Calculated properties

RbO$_3$Br (R3m) by PET-OMAD-S (machine-learned potential) -> elastic stiffness constant C$_{44}$ 12.75 GPa, polycrystalline Poisson's ratio ν (Hill average) 0.236, speed of sound (longitudinal, polycrystalline) 2.986 km/s, speed of sound (shear waves, polycrystal) 1.755 km/s, Debye characteristic temperature from elastic data 222.0 K
AlB2-type ScB$_2$ by PET-OMAD-S (machine-learned potential) -> elastic stiffness constant C$_{44}$ 169.7 GPa, highest phonon frequency at q = 0 for the cell used in the calculation 766.4 1/cm, polycrystalline Poisson's ratio ν (Hill average) 0.120, speed of sound (longitudinal, polycrystalline) 10.58 km/s, speed of sound (shear waves, polycrystal) 6.951 km/s, Debye characteristic temperature from elastic data 1058 K [experimental value: Debye temperature = 1020 K (AlB2 type)]